Computed values

The (010) face of strontium disulfide (SrS$_2$) (space group No. 15) (6.7 Å thick) was studied in r²SCAN, where its E$_{vac}$ − E$_{CBM}$ equals 2.61 eV.

The (11-20) surface of Na2Nb2Se3S (space group P3m1) (7.0 Å film) was studied in GGA-PBEsol, where its E$_{vac}$ − E$_{CBM}$ equals 3.46 eV.